{"compound": "InPuVCl6 (indium plutonium vanadium chloride)", "space_group": "P-31c", "method": "r2SCAN+U+rVV10", "cell volume per atom [Å³/atom]": 30}
{"compound": "RhPd2Pt", "space_group": "P4/mmm", "method": "r²SCAN", "NN Rh–Pd separation [angstrom]": 2.73, "shortest Pt–Pt distance [angstrom]": 2.74}